First-principles data

Hg4Cd2MgTe7 (space group Cm), Se_Te center (next to 3 Cd and 1 Hg), site fraction 1/21 | r2SCAN meta-GGA | energy of substitution: -0.25 eV
ZrCu3NaSe2S2 (space group Cmm2) | DD-RSH-CAM+SOC | calculated band gap: 3.30 eV
HfAu4Ga (space group Cmmm), (100) surface, 9.8 Å film | DFT (PBEsol) | workfunction: 4.92 eV
La2CaTe3, film, in (10-10) orientation,, ~12 Å thick ({211} of the parent cubic lattice) | DFT (PBEsol) | density of states N(E) averaged over approximately EF ± 0.2 eV: 0.834 states/eV per atom
ZnSrBa2 (space group P4/mmm), neutral Zn_i center, 32 atoms per supercell | DFT-LDA | density of states N(E) averaged over approximately EF ± 0.4 eV: 0.934 states/eV per atom
(100)-oriented Ag8Pd surface (space group I4/mmm), 8.6-Å-thick slab | r2SCAN meta-GGA | avg. NN distance rNN: 2.814 angstrom | film thickness measured between the outermost atomic centers: 7.059 angstrom | shortest nearest-neighbor distance: 2.803 angstrom
(010)-oriented VTa2O6 surface (space group C2/m), 7.4-Å-thick slab | DFT-LDA | magnetic moment per atom: 0.33 μB/atom
Ni4Pt4Fe (space group I4/mmm) | EAM (force field) (remark: without LO-TO splitting) | top zone-centre optical mode: 253 cm⁻¹
(100)-oriented matlockite-type gadolinium oxychloride surface, 3.9-Å-thick slab | r2SCAN meta-GGA | calculated band gap: 4.52 eV
(11-20)-oriented GaZr2N surface (space group R3m), 8.1-Å-thick slab | DFT (PBEsol) | surface energy σ: 1.99 J m-2
Sr2In2Al (space group C2/m), (001) surface, 10.5 Å film | OFR2 | workfunction: 2.93 eV
(010)-oriented ordered Mg0.5Hg0.5S surface (space group Pmc2_1), 21.0-Å-thick slab | HSEsol | ionisation energy: 6.87 eV